Crystal & System & Method & Remark & Result \\
\hline
amorphous HfO2 with 6.7 OH/nm² & methoxo(methyl)bis(methylcyclopentadienyl)hafnium adsorbed on a full inhibitor layer of ethanol (bound by EtOH + OH* → C2H5O* + H2O; 5.9 per nm²), less one molecule per cell,, 1.19 nm² cell & transition-state theory on ωB97M-V//r2SCAN+rVV10 & not checked against measurements; one patch of a glass that a learned potential made; with estimated vibrations & Arrhenius Ea for molecular desorption at 250 °C 0.99 eV; log10 k_des (k_des in s⁻¹) for desorption of the intact molecule at 150 °C 6.9; log10 k_des (k_des in s⁻¹) for desorption of the intact molecule at 250 °C 9.2; log10 k_des (k_des in s⁻¹) for desorption of the intact molecule at 350 °C 10.7 \\
bare W(110) & bis(ethylcyclopentadienyl)ruthenium adsorbed on a full inhibitor layer of aniline (bound by aniline → C6H6N* + ½ H2; 2.7 per nm²), 1.48 nm² cell & transition-state theory on r2SCAN+rVV10 & not checked against measurements; with estimated vibrations & Arrhenius Ea for molecular desorption at 250 °C 0.91 eV; log10 of the desorption prefactor of the molecularly adsorbed species in s⁻¹ at 250 °C 18.2; log10 k_des (k_des in s⁻¹) for desorption of the intact molecule at 150 °C 7.3; log10 k_des (k_des in s⁻¹) for desorption of the intact molecule at 250 °C 9.4; log10 k_des (k_des in s⁻¹) for desorption of the intact molecule at 350 °C 10.8 \\
amorphous SiO2 with 4.1 OH/nm² & tris(methylcyclopentadienyl)yttrium adsorbed on a full inhibitor layer of (dimethylamino)trimethylsilane (bound by SiMe3(NMe2) + H* → SiC3H9* + C2H7N; 2.8 per nm²), less one molecule per cell,, 1.45 nm² cell & transition-state theory on ωB97M-V//r2SCAN+rVV10 & not checked against measurements; one patch of a glass that a learned potential made; the slab has a lower form; with estimated vibrations & Arrhenius Ea for molecular desorption at 250 °C 0.97 eV; log10 k_des (k_des in s⁻¹) for desorption of the intact molecule at 150 °C 6.7; log10 k_des (k_des in s⁻¹) for desorption of the intact molecule at 250 °C 8.9; log10 k_des (k_des in s⁻¹) for desorption of the intact molecule at 350 °C 10.4 \\